GeSi2 [Imm2, #44], +1.6% isotropic strain within the (001) plane by PW91 -> energy relative to the unstrained cell 5.059 meV/atom, mean in-plane stress, positive in tension 2.309 GPa
Fe6Ga2C [P4/mmm], -3.6% biaxial strain in the (100) plane by PBEsol (remark: doubtful) -> energy relative to the unstrained cell 40.42 meV/atom
titanium sulfide TiS3 [P21/m, #11], -0.75% isotropic strain within the (001) plane by PBE+D3(BJ) -> energy relative to the unstrained cell 1.207 meV/atom, mean in-plane stress, positive in tension -1.260 GPa
Mn-Au-Zn compound Mn3AuZn2 [Cmmm, #65], +1.6% [001] uniaxial strain, lateral dimensions fixed by MACE-MPA-0 (machine-learned potential) -> energy relative to the unstrained cell 1.599 meV/atom, uniaxial stress, positive in tension 2.138 GPa